{"formula": "gas-phase reaction SiHBr3 → SiBr3 + H", "xc": "a collision-limit estimate on ωB97M(2)//PBE0-D3(BJ) with Lindemann falloff", "remark": "not checked against measurements", "log10 of an upper bound on the rate constant in s⁻¹ at 300 °C, in 100 Pa of N₂": -18.1}
{"formula": "bare W(110) versus amorphous Si3N4 with 4.3 NH2 and 4.3 NH per nm²", "case": "initial uptake of HfCl4 after the inhibitor 1,3-diisopropylimidazol-2-ylidene (100 Pa; a full layer wherever it stays), precursor at 10 Pa", "xc": "transition-state theory on optB88-vdW//r2SCAN+rVV10 (no better than guessing on published processes)", "remark": "r2SCAN+rVV10 missed its lab check on sticking probabilities; first steps on ideal surfaces, not a film's selectivity; one patch of a glass that a learned potential made; the slab has a lower form; this approach missed its lab check on selectivity; uptake on Si3N4 may be too high; uptake on W(110) may be too high", "log10 of the uptake selectivity for W(110) over Si₃N₄ (ratio of rates) at 150 °C": 0.0, "log10 of the uptake selectivity for W(110) over Si₃N₄ (ratio of rates) at 250 °C": 0.0, "log10 of the uptake selectivity for W(110) over Si₃N₄ (ratio of rates) at 350 °C": -0.4}
{"formula": "SiCl3F adsorbed on Si-terminated NbSi2(10-12)", "xc": "rev-vdW-DF2", "remark": "this method missed its lab check on binding energies", "harmonic ΔG_ads at 200 °C, 10 Pa [eV]": 0.82, "harmonic ΔG_ads at 300 °C, 10 Pa [eV]": 1.06, "harmonic ΔG_ads at 400 °C, 10 Pa [eV]": 1.29}
{"formula": "amorphous indium gallium zinc oxide with an atomic ratio of In:Ga:Zn = 4:1:1", "case": "O atom (of a hydroxyl; neighbours In at 2.19 Å (which has 6 O), In at 2.20 Å (6 O); H at 0.983 Å; 0.98 Å from the defect) at interstitial H (charge +1; as a hydroxyl; nearest metals In at 2.4 Å, In at 2.8 Å, In at 2.8 Å, In at 2.9 Å and Ga at 3.0 Å)", "xc": "HSE06 ΔSCF on r2SCAN geometries", "remark": "a learned potential made the glass; without the cell's charged background, about 0.2 eV higher per unit of positive charge", "O 1s core-level binding energy shift relative to the O average in the defect-free film [eV]": 0.95}
{"formula": "La-doped wurtzite GaN with La on 4.17% of cation sites", "case": "single-domain, fully relaxed Ga₄₆La₂N₄₈ supercell, one special quasi-random structure", "xc": "r2SCAN+rVV10", "remark": "not checked against measurements", "stiffness coefficient C11 [GPa]": 333, "stiffness coefficient C12 [GPa]": 134, "stiffness coefficient C13 [GPa]": 102, "stiffness coefficient C33 [GPa]": 368, "stiffness coefficient C44 [GPa]": 87}
{"formula": "monoclinic HfO₂", "sg": "#14", "case": "S_{O}, charge +3, spin 1/2, on the O site with 3 Hf at a mean 2.08 Å, about C1 symmetry, nucleus: S with 2 O at 1.70 to 1.98 Å and 3 Hf at 2.49 to 2.84 Å, part of the defect and with the most spin", "xc": "DD-PBE0 on HSE06 geometries", "remark": "this charge is never the stable one; the isotropic part lacks core polarization", "A_iso(³³S) [MHz]": 221, "anisotropic ³³S hyperfine parameter b (A∥ = a + 2b) [MHz]": 51.6}
{"formula": "a 6-atom W cluster on α-cristobalite SiO2(101) with 4.9 Si-CH3 per nm²", "case": "lowest form found, unreacted with the surface", "xc": "PBEsol", "remark": "the same calculation in r2SCAN+rVV10 missed its lab check; rests on an intact structure that is metastable against reacting with the surface", "island binding energy per atom with respect to well-separated adatoms (> 0 if bound) [eV]": 5.17, "energy required to detach a single atom from the cluster onto the bare surface as an isolated adatom [eV]": 6.79, "formation energy per metal atom (reference: bulk metal) [eV]": 3.75, "binding energy per atom relative to free atoms (positive = bound) [eV]": 5.40, "fragmentation energy into adsorbed clusters of 4 and 2 atoms [eV]": 7.93, "fragmentation energy into adsorbed clusters of 3 and 3 atoms [eV]": 8.23}
{"formula": "gaseous MoMeF3⁺", "case": "doublet, cation of: trifluoro(methyl)molybdenum", "xc": "ωB97X-D3(BJ)", "minimum F atomic spin population (Hirshfeld)": 0.01, "maximum Hirshfeld spin population ρ_s(F)": 0.06}
{"formula": "Si-I", "case": "Fᵢ–Au_{Si}, charge -1, spin 1/2, about Cs symmetry, nucleus: Si with 4 Si at 2.35 to 2.36 Å, 3.79 Å from the atom with the most spin", "xc": "HSE06", "remark": "sensitive to the k-mesh", "spin-up minus spin-down electron count in the atom's Voronoi cell [electrons]": 0.033, "s-projected spin magnetization within the atom's PAW sphere [electrons]": 0.003, "integrated p spin density inside the atomic PAW sphere [electrons]": 0.011, "N_d↑ − N_d↓ in the atom's PAW sphere [electrons]": 0.001}
{"formula": "gas-phase reaction Al(CH2CHCH2)(CH3)2 → Al(CH2CHCH)(CH3) + CH4", "xc": "rev-vdW-DF2//PBE0-D3(BJ)", "remark": "not checked against measurements", "ΔH_298K of reaction [kJ mol⁻¹]": 88.5}
{"formula": "amorphous In-Ga-Zn oxide (In:Ga:Zn = 4:2:3)", "case": "Zn atom (bonded to 4 O; 3.40 Å from the defect) at an O vacancy (charge 0; the missing O was bonded to 3 In and 1 Zn; nearest metals Zn at 1.8 Å, In at 2.1 Å, In at 2.6 Å, In at 2.7 Å and Ga at 3.1 Å)", "xc": "HSE06 on r2SCAN geometries", "remark": "such values missed their lab check; a learned potential made the glass", "⁶⁷Zn NMR quadrupolar coupling parameter C_Q [MHz]": 24.2}
{"formula": "N on O's site in amorphous In-Ga-Zn oxide (In:Ga:Zn = 2:3:1)", "case": "at an O site originally bonded to Ga at 1.91 Å, Zn at 1.95 Å, Zn at 1.98 Å, In at 2.20 Å, Fermi level at the conduction band minimum, against ½N2 and ½O2", "xc": "HSE06 (relaxed in HSE06)", "remark": "a learned potential made the glass; not checked against measurements, and a related check on crystals missed; one site in one model; includes a lasting rearrangement of the glass", "ΔE_f (charge +1) [eV]": 5.57}
{"formula": "the first transition state in the aqueous cleavage of the Al-O bond of Al(OH)2(H2O)-OSi(OH)3 (a cluster model of a silicate of Al) by NH2OH (by its O)", "case": "3 further explicit waters, etchant at 1 mol/L, a path on which the metal first binds the new group; at this point: Al-O forms", "xc": "B3LYP-D4/C-PCM", "Al–O distance to the leaving group [angstrom]": 1.743, "magnitude of the imaginary vibrational frequency [cm⁻¹]": 108, "Al···O distance for the bond being formed [angstrom]": 2.795, "bond angle between the attacking and departing groups [degrees]": 83}
{"formula": "polar orthorhombic (Pca21) HfO2 with La on 12.5% of the cation sites and compensating vacancies on 3.12% of the O sites", "case": "stress-free, one quasi-random Hf28La4O62 cell, uniform polarization reversal with oxygen crossing the cation planes, through Pbcm", "xc": "r2SCAN+rVV10", "remark": "includes an atom's hop to another site", "volume per cation site at the transition state [Å3]": 34.32, "calculated band gap (at the transition state) [eV]": 3.5}
{"formula": "loss of one H atom from adsorbed CH₂N to the Ru(0001) surface, leaving HCN* and H*", "xc": "non-spin-polarized r2SCAN+rVV10//rev-vdW-DF2", "remark": "the same calculation in rev-vdW-DF2 missed its lab check; these minima needn't be the lowest", "forward reaction barrier relative to the local minimum directly before the TS [eV]": 0.670, "E_a,rev from the local minimum directly following the TS [eV]": 0.715}
{"formula": "HCHO(a) → HCO(a) + H(a) on HfN(100)-Hf/N", "xc": "RPBE//rev-vdW-DF2", "remark": "the program warned about an electronic state", "activation energy (E_a) relative to the adsorbed reactant state [eV]": 1.15, "E_TS relative to the gas-phase reactant [eV]": -0.72}